DFT results

lone Bi ad-atom directly on InP(110), with no layer in between / transition-state theory on HSE06//r²SCAN+rVV10 with r²SCAN+rVV10's prefactor (remark: the same calculation in r2SCAN+rVV10 missed its lab check on barriers) / jump rate per path in the next-easiest direction after the easiest at 25 °C: 3.2e-05 s⁻¹ / jump rate per path in the next-easiest direction after the easiest at 100 °C: 0.080 s⁻¹ / jump rate per path in the next-easiest direction after the easiest at 250 °C: 580 s⁻¹ / jump rate per path in the next-easiest direction after the easiest at 400 °C: 81000 s⁻¹
a single In adatom on bare AlN(10-10) / transition-state theory on rev-vdW-DF2 with r²SCAN+rVV10's prefactor (remark: the same calculation in r2SCAN+rVV10 missed its lab check on barriers) / jump rate per path in the next-easiest direction after the easiest at 25 °C: 0.053 s⁻¹ / jump rate per path in the next-easiest direction after the easiest at 100 °C: 28 s⁻¹ / jump rate per path in the next-easiest direction after the easiest at 250 °C: 35000 s⁻¹ / jump rate per path in the next-easiest direction after the easiest at 400 °C: 1.8e+06 s⁻¹
isolated Ge adatom on W(211) / transition-state theory on r²SCAN+rVV10 with PBEsol's prefactor (remark: this method missed its lab check on barriers; the program warned about an electronic state; the slab's magnetism may be an artefact) / jump rate per path in the next-easiest direction after the easiest at 25 °C: 2.3e-15 s⁻¹ / jump rate per path in the next-easiest direction after the easiest at 100 °C: 6.3e-10 s⁻¹ / jump rate per path in the next-easiest direction after the easiest at 250 °C: 0.0010 s⁻¹ / jump rate per path in the next-easiest direction after the easiest at 400 °C: 2.8 s⁻¹